Computed values

hexagonal lanthana, Zr_La-N_O complex, charge 0, at a 4-fold site of O, C3v symmetry, local vibrational mode: the 2nd highest of 2, mostly of atoms other than the defect's N
functional: PBEsol at r2SCAN's lattice
remark: its lab check passed, but had no case like this; may lie within the host's longitudinal optical band
harmonic frequency: 554 cm^-1

orthorhombic (Pca2_1) ZrO2(001) ferroelectric capacitor with Ti-terminated TiN(111) electrodes at zero bias, 8 cation planes thick, rock-salt TiN strained to fit the film, abrupt single-domain model, polarization counted from cubic fluorite, with 1/2 O removed for each outermost cation at its top interface, polarized away from the top interface
functional: r2SCAN+rVV10
remark: not checked against measurements
polarisation perpendicular to the film for its central atomic structure at E = 0, relative to Fm-3m fluorite: 50.2 μC cm⁻²
electric displacement at the centre of the film: 49.5 μC cm⁻²
out-of-plane strain εzz in the middle of the film (vs. bulk at the same in-plane lattice constants): 0.1 %
bulk value of the average out-of-plane cation–anion polar shift: 0.29 Å

the reaction ZrCpCl3(g) + 5 AlH3(N(CH3)3)(g) → ZrAl3(s) + AlCp(g) + AlCl3(g) + 5 N(CH3)3(g) + 15/2 H2(g)
functional: rev-vdW-DF2
remark: this method missed its lab check, putting depositions too far uphill
ΔEel for the reaction: 1.44 eV
ΔrG at 200 °C, pi = 1 bar for every gas: -3.77 eV
ΔrG at 300 °C, pi = 1 bar for every gas: -4.77 eV
ΔrG at 400 °C, pi = 1 bar for every gas: -5.78 eV

amorphous Ga2O3, O atom (bonded to 3 Ga; 3.66 Å from the defect) at an O vacancy holding one H (charge -1; as H on metal; the missing O was bonded to 3 Ga; nearest metals Ga at 1.9 Å, Ga at 1.9 Å, Ga at 2.0 Å, Ga at 2.6 Å and Ga at 3.2 Å)
functional: LAK on r2SCAN geometries
remark: such values missed their lab check; a learned potential made the glass; metals trap two of the electrons
¹⁷O quadrupole coupling C_Q (eQV_zz/h): 5.83 MHz